Calculated properties

* NbMoS4 (Cm), 2D sheet, 1 layer: PBE+D3(BJ) energy of cleavage 0.59 J m⁻²
* LuGa3, (111) slab, about 10 Å thick, with Al for the outermost Ga: DFT (PBEsol) WF 4.03 eV